titanium monosilicide (TiSi) (Pnma), Al on the Ti site (Al_Ti); PBEsol (remark: not checked against measurements); formation energy relative to the most stable Al site in the extreme Ti-rich limit, where a native defect has zero formation energy 4.55 eV; formation energy relative to the most stable Al site in the extreme Si-rich limit, where a native defect has zero formation energy 0.00 eV; E_f − E_f,min for Al sites at mid-range chemical potentials 1.22 eV
α-aluminum oxide, Si on the Al site (Si_Al), charge +1, no free-carrier scattering, 1e20 defects/cm³; PBEsol (partly with r2SCAN force constants) + T-matrix and Boltzmann transport (remark: the same calculation in r2SCAN missed its lab check on dopants that give free carriers); mode-averaged phonon scattering rate at 2 THz due solely to defect-induced mass disorder 0.00014 ns⁻¹; mode-averaged phonon scattering rate at 3 THz due solely to defect-induced mass disorder 0.00075 ns⁻¹; mode-averaged phonon scattering rate at 4 THz due solely to defect-induced mass disorder 0.0027 ns⁻¹; mode-averaged phonon scattering rate at 6 THz due solely to defect-induced mass disorder 0.024 ns⁻¹; mode-averaged phonon scattering rate at 8 THz due solely to defect-induced mass disorder 0.14 ns⁻¹; mode-averaged phonon scattering rate at 12 THz due solely to defect-induced mass disorder 0.22 ns⁻¹
bare molybdenum(110) versus amorphous SiO2, OH coverage 4.1 nm⁻², initial uptake of Hf(NO3)4 with no inhibitor, precursor at 10 Pa; transition-state theory on optB88-vdW//r2SCAN+rVV10 (no better than guessing on published processes) (remark: r2SCAN+rVV10 missed its lab check on sticking probabilities; first steps on ideal surfaces, not a film's selectivity; one patch of a glass that a learned potential made; the slab has a lower form; this approach missed its lab check on selectivity; uptake on Mo(110) may be too high); base-10 logarithm of the uptake rate on Mo(110) relative to SiO2 at 250 °C 2.4; base-10 logarithm of the uptake rate on Mo(110) relative to SiO2 at 350 °C 3.0
single Rh adatom at an A-type step on Rh(111) with 50% In in the edge row, at every other site; r2SCAN+rVV10 (remark: the slab's magnetism may be an artefact; the added element's arrangement is assumed); energy change on moving from the terrace to the foot of the step -1.173 eV
H interstitial in amorphous In-Ga-O (In:Ga = 3:1), mean over samples; HSE06 + transition-state theory with r2SCAN prefactors (remark: a learned potential made the glass; the activation energy is too high, to judge by measurements); activation energy of the defect diffusion coefficient, charge +1, 100–400 °C 1.22 eV
amorphous HfO2 surface bearing 6.7 OH groups per nm², (cyclopentadienyl)trimethoxohafnium adsorbed, 1.19 nm² cell; HSE06-D3(BJ)//r2SCAN+rVV10 (remark: not checked against measurements; one patch of a glass that a learned potential made); molecular adsorption energy (negative if bound) -2.79 eV
clean cobalt (0001) surface, reaction Ru(EtCp)2 → Ru(EtCp)* + EtCp* (Ru(EtCp)2 = bis(ethylcyclopentadienyl)ruthenium) at a full inhibitor layer of acetylacetone (enol) (bound by Hacac → C5H7O2* + ½ H2; 2.7 per nm²), 1.47 nm² cell; rev-vdW-DF2//r2SCAN+rVV10 (remark: not checked against measurements; from a constrained structure, not a true saddle); E_TS relative to the separated reactants 4.49 eV; activation barrier relative to the adsorbed state 5.15 eV; inhibitor-induced shift in transition-state energy (inhibited minus uninhibited surface, each at its best site) 4.87 eV
gas-phase dissociative electron attachment e⁻ + Si(OH)2(OMe) → Si(OH)(OMe) + OH⁻; ωB97M-V//ωB97X-D3(BJ) (remark: not checked against measurements); thermodynamic threshold energy at 0 K 1.50 eV
m-zirconium dioxide, Au on the Zr site (Au_Zr); r2SCAN with HSE06 band edges (remark: a charge may not be stable); zero-phonon line energy E_ZPL for capture of a hole by the defect with charge -2 3.31 eV; structural relaxation energy after a defect of charge -2 captures a hole 1.05 eV; avg. phonon energy (h⁺ capture at q = -2) 64 meV; lower-bound Huang-Rhys factor for capture of a hole by the defect with charge -2 16.5; classical barrier ΔE_b for non-radiative hole capture in the -2 charge state 1.22 eV; PL FWHM (300 K, hole capture, initial charge -2) 0.66 eV
Ba-substituted polar orthorhombic ZrO2 with Ba on 3.12% of cation sites and 1.56% of the O sites vacant to compensate it, (111) film at -1% biaxial strain, one quasi-random Zr31BaO63 cell; PBEsol (remark: not checked against measurements); mean strain-clamped static permittivity, electronic plus ionic 25.9; out-of-plane static dielectric constant at fixed strain 26.8; mean optical dielectric constant 5.49; static k value along the long a-axis at fixed strain 22.5; κ along b (static, fixed strain) 27.1; clamped static relative permittivity along the polar axis c 28.0
a-In-Ga-O (cation ratio In:Ga = 1:1), O atom (neighbours Ga at 1.97 Å (which has 5 O), In at 2.10 Å (5 O), In at 2.29 Å (5 O), In at 2.33 Å (5 O)), defect-free, quenched sample 1, rearranged to a lower form, 1 eV broadening, energy scale calibrated to ZnO's measured peak; LAK with a full core hole on r2SCAN geometries (remark: not checked against measurements; a learned potential made the glass); σ_peak (O K-edge absorption, 1st of 4 peaks) 0.82 Mb; absolute height of the 2nd of 4 peaks in the oxygen K-edge absorption spectrum 0.88 Mb; σ_peak (O K-edge XAS, peak 3 of 4) 0.71 Mb; O K-edge absorption cross section at the 4th of 4 peaks 0.73 Mb
Ru(0001) surface carrying 11.9 adsorbed oxygen atoms per nm², with no termination before adsorption, 0.76 nm² cell; rev-vdW-DF2//r2SCAN+rVV10 (remark: r2SCAN+rVV10 missed its lab check on level shifts); surface work function 6.38 eV; work-function difference, modified minus unmodified surface 1.14 eV
beta-Si3N4 (P63/m), Ge on Si's site next to O on N's site, charge 0, spin 1/2, on the N site with 3 Si at a mean 1.73 Å, about Cs symmetry; PBEsol on HSE06 geometries (remark: this charge is never the stable one); total spin population on the Ge atoms 0.48 electrons; total spin population on the N atoms 0.47 electrons; total spin population on the O atoms 0.00 electrons; total spin population on the Si atoms 0.04 electrons
Sr-substituted polar orthorhombic ZrO2 with Sr on 6.25% of cation sites and 3.12% of the O sites vacant to compensate it, stress-free, one quasi-random Zr30Sr2O62 cell, single domain, axis 1 the long one and 3 along the polarization as counted from fluorite; PBEsol (remark: not checked against measurements); piezoelectric tensor component d33 -2.6 pm/V; piezoelectric tensor component d31 -0.6 pm/V; piezoelectric tensor component d32 -4.9 pm/V; piezoelectric tensor component d15 -4.2 pm/V; piezoelectric tensor component d24 7.9 pm/V; d33,f (clamped film, along c) -4.42 pm/V
gaseous OsH2, name: osmium dihydride; ωB97M-V//ωB97X-D3(BJ); Os 5d AO contribution to the ionized MO (vertical ionization) 98 %; rms radius of the orbital vacated by ionization without geometry relaxation 1.1 Å
formation of AlF* and CH3CH(CH2)CH3* from Al(CH3CH(CH2)CH3)F* on the Al3Ti(110) surface terminated by aluminum; r2SCAN+rVV10//rev-vdW-DF2 (remark: this method puts whole depositions too far uphill); ΔE_rxn (species adsorbed separately) 0.74 eV
hydrogen interstitial (H_i) in a-In-Ga-Zn-O with In:Ga:Zn = 4:1:1; HISS (remark: a learned potential made the glass; leaves out levels buried in the valence band); standard deviation among sites of the filled Kohn-Sham level of hydrogen, charge state -1 0.12 eV
polar orthorhombic Hf0.5Zr0.5O2 whose cation sites are 6.25% Al and 3.12% Ce, with 1.56% of the O sites vacant to compensate, stress-free, one quasi-random Zr15Hf14Al2CeO63 cell; PBEsol (remark: not checked against measurements); isotropic aggregate bulk modulus, (K_V + K_R)/2 198 GPa; shear modulus (Voigt–Reuss–Hill average) 91 GPa
isolated neutral Ge–Tl atom pair, lowest electronic state found, positive if the Tl end is positive; scalar-relativistic r2SCAN; net electric dipole at a pair distance of 2.4 Å 1.42 D
wurtzite GaN (P63mc), As on N's site next to O on N's site, charge +1; r²SCAN; atoms-in-molecules (AIM) charge of one nitrogen atom 3.9 Å from the defect's center -1.62 e; mean Bader charge on 2 N atoms at 4.1 Å from the defect centre -1.61 e; mean Bader charge on 2 N atoms at 4.5 Å from the defect centre -1.61 e
bare W(110), reaction HfCl4 → HfCl3* + Cl* at a full inhibitor layer of butylphosphonic acid (bound by BuPO3H2 → PC4H10O3* + ½ H2; 5.4 per nm²), less one molecule per cell,, 1.48 nm² cell, gas at 10 Pa; transition-state theory on rev-vdW-DF2//r2SCAN+rVV10 (remark: not checked against measurements; from a constrained structure, not a true saddle; the inhibitors move aside, over an unknown barrier; the product can fall back, so it assumes a further step that takes 1 s; the reference layer relaxed to a lower form; the top may be a constrained point on the way into the layer; with estimated vibrations); log₁₀ of the net reaction rate per surface site (s⁻¹) at 150 °C, side reactions ignored -11.8; log₁₀ of the net reaction rate per surface site (s⁻¹) at 250 °C, side reactions ignored -12.3; log₁₀ of the net reaction rate per surface site (s⁻¹) at 350 °C, side reactions ignored -12.5
scandium trialuminide (Al3Sc) (Pm-3m), diffusion of interstitial Ar, at rest Ar takes a site of Al and pushes that atom out, at the highest saddle for diffusion in three dimensions, Ar next to 3 Al and 2 Sc, host Al displaced off the lattice sites; r²SCAN; QTAIM atomic charge q(Ar) -0.53 e; Ar Bader volume 16.8 Å3
extra Mg atom in OSG (SiCOH) with a CH3:Si ratio of 1:3, charge +2, Fermi level at mid-gap, mean over cells' lowest sites; HSE06 on r2SCAN geometries (remark: not checked against measurements; the glass is a bond-switching model); solution energy (atomic Mg reference) -1.42 eV
quartz (silica) (P3_221), vacancy on the Si sublattice (V_Si), net spin 1 μB at charge -1 and 0 μB at charge -2, in a metastable form at charge -1; HSE06 (remark: one charge is never the lowest (negative U); such values missed their lab check); PL FWHM (0 K, electron capture, initial charge -1) 0.68 eV; PL FWHM (0 K, hole capture, initial charge -2) 0.66 eV
gaseous AlF2Br; HSE06-D3(BJ)//r2SCAN+rVV10 (remark: only r2SCAN+rVV10 has a lab check's verdict); dimerization energy per dimer, negative if bound -2.01 eV
interstitial O in amorphous In-Ga-Zn oxide (In:Ga:Zn = 1:1:2), at a site where it rests at charge 0 as a peroxide ion, with O bonded to Zn at 2.01 Å, In at 2.17 Å, and O bonded to Zn at 1.97 Å, In at 2.29 Å, Fermi level at the conduction band minimum, against ½O2; HISS (remark: a learned potential made the glass; not checked against measurements, and a related check on crystals missed; one site in one model; includes a lasting rearrangement of the glass); ΔE_f (charge -2) -1.99 eV
the reactant complex of the gas-phase protolysis RhCl(PF3)2 + N2H4 → Rh(NH2NH)(PF3)2 + HCl, singlet; PW6B95-D3(BJ)//ωB97X-D3(BJ) (remark: not checked against measurements); enthalpy at 298 K with respect to the infinitely separated reactants -150.3 kJ mol⁻¹
amorphous InGaZnO4, O atom (bonded to 2 In, 1 Ga and 1 Zn; 3.12 Å from the defect) at an O vacancy holding one H (charge -1; as H on metal; the missing O was bonded to 2 Ga and 1 Zn; nearest metals Zn at 1.6 Å, Ga at 1.8 Å, Ga at 1.9 Å, Zn at 3.2 Å and In at 3.3 Å); LAK on r2SCAN geometries (remark: such values missed their lab check; a learned potential made the glass; it may ionize in a larger cell; metals trap two of the electrons, and in HSE06 such forms are almost never as stable as charge +1); oxygen-17 quadrupolar coupling C_Q 2.05 MHz
gold (Au) (Fm-3m), intrinsic stacking fault (ISF) on (111), under 3% compressive strain along the plane's normal, counting the work against that constant stress; LDA on r2SCAN geometries (remark: not checked against measurements); fault energy per unit area 59.3 mJ/m²
W-site P in amorphous WN, mean over sites; PBEsol on r2SCAN geometries (remark: not checked against measurements; a learned potential made the glass; some hops don't start from their lowest state; sites were chosen for an easy hop of the host's atom); E_m (hop into adjacent W vacancy) 0.72 eV
polycrystalline fcc Ag metallization line with a 2 nm insulating liner, trench twice as deep as wide, 295 K, diffuse walls, grains as long as the conductor is wide; r2SCAN + a Boltzmann-Landauer line model (remark: not checked against measurements; some of the line model's inputs missed their lab checks; the grain boundaries' resistance may not be converged; the grain boundaries' resistance may depend on the cell); line resistance per unit length at 10 nm trench width 1250 Ω/μm; line resistance per unit length at 15 nm trench width 276 Ω/μm; line resistance per unit length at 20 nm trench width 106 Ω/μm; line resistance per unit length at 50 nm trench width 7.53 Ω/μm
rhombohedral InGaZnO4 (R3m) with Se substituting for 2.78% of the O (1.4×10²¹ dopants per cm³), crystal with Ga and Zn in separate layers, periodic array of neutral dopants, site beside 1 Ga and 3 Zn, at the undoped r2SCAN lattice, site symmetry m, no spin-orbit coupling; LAK on r2SCAN geometries (remark: not checked against measurements; another form is close in energy, and other methods may prefer it); number of itinerant carriers in the host bands per dopant 0.00